First-principles data

crystal  symmetry  functional  remark  enthalpy of mixing ΔH$_{mix}$ from the R3c end members Ag$_{3}$SbSe$_{3}$ and Ag$_{3}$BiSe$_{3}$ [meV/atom]
Ag$_{6}$BiSbSe$_{6}$  R3  LAK  doubtful: it includes the strain energy of another functional's geometry  3.867